Computed values

Compound & Space group & Case & Functional & Largest long-lived d-shell local moment in the paramagnetic state [μB] & max. instantaneous d moment [μB] \\
\hline
TiS3 & Cmcm & +1.5% biaxial strain in the (010) plane, other dimensions held & PBEsol+DMFT & 0.012 & 1.480 \\